Computed values

formula  space group  system  theory  result
Sc4Mn2Fe2Si3Ge  Pm  -3% biaxial strain in the (010) plane  HSE12  theoretical band-gap energy 0.00 eV
sodium manganese bismuth oxide (Na3Mn2BiO6)  #5  -  EV93  theoretical smallest direct gap 1.290 eV
Ta-Hf compound Ta5Hf3  #123  -  PET-OMAD-S (machine-learned potential)  compression modulus 127 GPa
Co3Cu5  P4/mmm  -  DFT-r2SCAN  minimum optical phonon frequency ω_min at the Γ point (imaginary modes negative) 68.39 cm-1